Calculated properties

Formula & Space group & Case & Method & Result & experimental value \\
\hline
TiRe4Si & Cmmm & - & r2SCAN meta-GGA & cell volume per atom 14.1 Å^3/atom & - \\
PdAgAu & Imm2 & (0 1 5)-oriented surface & r2SCAN meta-GGA & surface energy γ 1.21 J/m2 & - \\
Cs2O & Pnnm & - & HSE06 hybrid DFT & computed band gap 2.07 eV & Cs2O (R-3m): band gap 2.1 eV (n-type, approximate) \\
Dy2O3 & Pnma & (1 1 1)-oriented surface & r2SCAN meta-GGA & surface energy γ 1.21 J/m2 & - \\
SiS2 & P42/nmc & - & DFT (PBEsol) & E_form -0.61 eV atom⁻¹ & SiS2 (Ibam): formation enthalpy -0.8658 eV/atom (298 K) \\
Co7Si18 & R-3m & - & r2SCAN meta-GGA & magnetization M 0.00 μB/atom & - \\
Bi3GaTa11NbO36 & P1 & - & r²SCANh & computed band gap 3.19 eV & - \\
Bi2O2Se & I4/mmm & neutral vacancy on the Se sublattice (V_Se), selenium chemical potential at its upper limit & r2SCAN meta-GGA & defect formation energy 1.82 eV & - \\
Ba3FeN3 & P63/m & - & r2SCAN meta-GGA & bulk modulus B_0 38 GPa & - \\
Ag4F3 & P-3m1 & - & r²SCAN+rVV10 & D_calc 8.26 g/cm3; ΔE vs. competing phases 6 meV/atom; cohesive energy E_c 3.23 eV atom⁻¹; D(E_F) 0.08 per eV per atom & - \\
Ca2YTh3Sb6 & P-31m & - & r2SCAN meta-GGA & E_form -1.13 eV atom⁻¹ & - \\
KCo2Ge2 & I4/mmm & - & r2SCAN meta-GGA & cell volume per atom 19.4 Å^3/atom & - \\
CdBeTe2 & Pna21 & carriers: holes & HSE06 with spin-orbit coupling where it matters, at 300 K & valence-band DOS effective mass m_d* from HSE06 0.47 m₀ & - \\
Al2Ge2O7 & P-1 & (0 1 1)-oriented surface & r2SCAN meta-GGA & surface energy γ 1.36 J/m2 & - \\
monoclinic SrC2 & - & - & HSE06 hybrid DFT & computed band gap 3.41 eV & - \\
NiRh2Bi6 & P21/c & (1 0 0)-oriented surface, NM calculation & r2SCAN meta-GGA & surface energy γ 0.64 J/m2 & - \\